Calculated properties

Calculations on monoclinic AlCo6Ir2Ta3 (#8) with r2SCAN meta-GGA yield a DOS within ~0.4 eV of EF of 1.058 states/eV per atom. Calculations on Sn2Ge3S2Te3 (Cm) (-2.4% uniaxial strain along [010]) with r2SCAN meta-GGA yield an a of 7.784 angstrom, a unit-cell parameter b of 4.061 angstrom, a c of 17.18 angstrom, a crystallographic density Dx of 5.535 g/cm³, a mean NN distance of 2.702 angstrom and a minimum first-shell distance around Sn of 2.703 angstrom.